Simulation summary

Bi2ThO4S (R-3m), (10-14) surface, against: water
functional: r2SCAN+rVV10
ionization energy calculated with the slab's functional: 5.50 eV
EA (slab functional): 2.87 eV

Si: the Si(001) surface with 1 As, 1 P and 4 H added, structure 54b9f2
functional: PBEsol
E − E_initial: -0.48 eV